DFT results

Task: estimate the DFT (r2SCAN) result for ScBiO4 in P2/c.
Answer: formation energy -2.14 eV per atom

Task: estimate the hybrid DFT (HSE06) result for ScAu$_2$AgGa$_2$ in P$\bar{3}$m1, trigonal (remark: doubtful: it includes the strain energy of another functional's geometry).
Answer: formation energy -0.47 eV per atom

Task: estimate the mBEEF result for ZrIrGe in Pnma.
Answer: formation energy -1.00 eV per atom

Task: estimate the DFT (r2SCAN) result for PdFeOTe in P4/nmm, tetragonal (remark: doubtful: it includes the strain energy of another functional's geometry).
Answer: formation energy -0.66 eV per atom

Q: What does r²SCAN+D3(BJ) give for a sheet of Zr3S2Se4 in C2/m (1 layer)?
A: The formation energy is -1.59 eV per atom.

Q: What does OFR2 give for Hf$_3$Zn$_3$N in Fd$\bar{3}$m, cubic (remark: doubtful: it includes the strain energy of another functional's geometry)?
A: The formation energy is -0.81 eV per atom.

Task: estimate the DFT-LDA result for ZrTiCu in P4/nmm (remark: doubtful: it includes the strain energy of another functional's geometry).
Answer: formation energy -0.12 eV per atom

Task: estimate the hybrid DFT (HSE06) result for Li$_4$CaSc$_3$ in Cmmm, orthorhombic.
Answer: formation energy 0.21 eV per atom